Computed values

La2Sb in No. 129, (101) facet, 8.2 Å slab / HSE06 hybrid DFT / calculated band gap: 0.00 eV; vs lab value: bulk La2Sb (I4/mmm): band gap 0 eV (a metal, no gap)